Task: estimate the DFT-HSE06 result for the Al 2p3/2 core level of BaCa2Al9 [R-3m].
Answer: electron binding energy with the Fermi level taken as zero 72.60 eV

Task: estimate the DFT-HSE06 result for zirconium nitride fluoride [P2_1/c].
Answer: high-frequency dielectric constant 5.15, refraction index 2.27, birefringence magnitude 0.606, reflectivity below the band gap 0.151 and optical polarizability 5.26 Å³ per formula unit

Task: estimate the r²SCAN+rVV10 result for YMnInSe3 [P21/m].
Answer: RMS atomic displacement (In, a axis, 298 K) 0.194 angstrom, In rms displacement from equilibrium along b, ⟨u_b²⟩^(1/2), at 298 K 0.190 angstrom, In c-axis RMS displacement at 298 K 0.168 angstrom, RMS atomic displacement (Se, a axis, 298 K) 0.124 angstrom, Se rms displacement from equilibrium along b, ⟨u_b²⟩^(1/2), at 298 K 0.111 angstrom and Se c-axis RMS displacement at 298 K 0.132 angstrom

Task: estimate the r²SCAN+U result for Sr2Mn2O5 [Pbam] (evaluated at temperature T = 300 K).
Answer: force from third-order IFCs as % of that from second-order IFCs at classical thermal displacements 16, percent of heat-carrying phonon scattering due to four-phonon processes 7 and percent of lattice heat conduction due to interband phonon tunneling 9